DFT results

Q: What does BEEF-vdW give for BiSc$_{5}$Se$_{4}$(010) (space group Immm, no. 71) (8.3-Å-thick slab)?
A: The E$_{vac}$ − E$_{F}$ is 3.38 eV.

Task: estimate the r²SCAN result for the (0001) surface of Cu3In (space group P63/mmc) (6.4 Å film).
Answer: E$_{vac}$ − E$_{F}$ 4.54 eV

Task: estimate the r2SCAN+SOC result for Mo$_{5}$Ta$_{2}$(0001) (space group R$\bar{3}$m, no. 166) (12.8-Å-thick slab).
Answer: E$_{vac}$ − E$_{F}$ 3.87 eV

Task: estimate the PBEsol result for the (110) surface of CoPt5Ni4 (space group P4/mmm) (5.7 Å film).
Answer: E$_{vac}$ − E$_{F}$ 5.40 eV

Task: estimate the r2SCAN+SOC result for IrTa$_{3}$Zr$_{2}$(10$\bar{1}$0) (space group P6$_{3}$/mmc, no. 194) (4.8-Å-thick slab).
Answer: E$_{vac}$ − E$_{F}$ 3.81 eV

Task: estimate the PBEsol result for AlLa$_{2}$Mg(110) (space group P4/mmm, no. 123) (8.0-Å-thick slab) (remark: doubtful: the cells may differ in a second way, such as a distortion that only some of them made, so their differences needn't come from the stated change).
Answer: E$_{vac}$ − E$_{F}$ 3.31 eV

Q: What does HSE06 give for Pd$_{4}$Ti$_{4}$Zn(001) (space group I4/mmm, no. 139) (3.8-Å-thick slab)?
A: The E$_{vac}$ − E$_{F}$ is 3.90 eV.

Task: estimate the HSEsol result for the (100) surface of Sc6CN2 (space group C2/m) (6.9 Å film).
Answer: E$_{vac}$ − E$_{F}$ 2.54 eV

Task: estimate the PBEsol result for ordered RuGe$_{0.25}$Si$_{0.75}$(110) (space group P4/mmm, no. 123) (6.2-Å-thick slab).
Answer: E$_{vac}$ − E$_{F}$ 4.94 eV

Task: estimate the mBEEF result for the (101) surface of CaRuB (space group P4/nmm) (10.6 Å film).
Answer: E$_{vac}$ − E$_{F}$ 3.95 eV

Q: What does r²SCAN give for AgAl$_{2}$Au$_{2}$Mg(10$\bar{1}$0) (space group P$\bar{3}$m1, no. 164) (15.5-Å-thick slab)?
A: The E$_{vac}$ − E$_{F}$ is 4.65 eV.

Q: What does r2SCAN+SOC give for neutral Mo on the S site (Mo$_{S}$) (next to 2 Mo and 1 W) in a sheet of MoS$_{6}$WZr (supercell size: 27 atoms) (remark: doubtful)?
A: The E$_{vac}$ − E$_{F}$ is 5.79 eV.

Task: estimate the r²SCAN result for the (110) surface of Y3Cu2Zn4 (space group C2/m) (7.9 Å film).
Answer: E$_{vac}$ − E$_{F}$ 3.62 eV

Q: What does r²SCAN give for Mo$_{4}$Si$_{3}$V(101) (space group I4/mcm, no. 140) (8.6-Å-thick slab)?
A: The E$_{vac}$ − E$_{F}$ is 4.31 eV.

Task: estimate the r²SCAN result for the (311) surface of L12 AuCu3 (space group Pm-3m) (6.7 Å film).
Answer: E$_{vac}$ − E$_{F}$ 4.54 eV

Q: What does LDA give for As$_{3}$Ba(010) (space group P2$_{1}$/c, no. 14) (11.7-Å-thick slab)?
A: The E$_{vac}$ − E$_{F}$ is 3.95 eV.

Q: What does LDA give for CrB-type ScSi(100) (5.9-Å-thick slab)?
A: The E$_{vac}$ − E$_{F}$ is 4.11 eV.

Task: estimate the LDA result for a sheet of Zr4TaS10 (space group C2/m) (2 layers).
Answer: E$_{vac}$ − E$_{F}$ 5.48 eV

Task: estimate the PBEsol result for NiRu$_{2}$Sc$_{3}$(110) (space group P4/mmm, no. 123) (6.7-Å-thick slab).
Answer: E$_{vac}$ − E$_{F}$ 4.18 eV

Q: What does PBEsol give for the (110) surface of Pd2NiAu3Sn6 (space group C2/m) (4.0 Å film)?
A: The E$_{vac}$ − E$_{F}$ is 4.24 eV.

Q: What does LDA give for a (11$\bar{2}$0)-oriented slab of OV (thickness of about 9 Å, with substitution of the outermost O by Se)?
A: The E$_{vac}$ − E$_{F}$ is 4.41 eV.

Q: What does PBEsol give for the (100) surface of SrAu2Al2 (space group I4/mmm) (6.5 Å film)?
A: The E$_{vac}$ − E$_{F}$ is 3.63 eV.

Task: estimate the LDA result for a two-dimensional crystal of NbNi$_{2}$SeTe$_{2}$ (space group P2$_{1}$/m, no. 11) (2 ML).
Answer: E$_{vac}$ − E$_{F}$ 4.91 eV

Q: What does PBEsol give for Sc$_{3}$Se$_{2}$Te$_{2}$(001) (space group C2/m, no. 12) (13.6-Å-thick slab)?
A: The E$_{vac}$ − E$_{F}$ is 4.46 eV.